Calculated properties

compound; symmetry; case; functional; calculated smallest direct gap [eV]
Zn₂SnGeO₆; R3; (0001) plane strained biaxially by +0.75%; HSE06@PBE; 3.733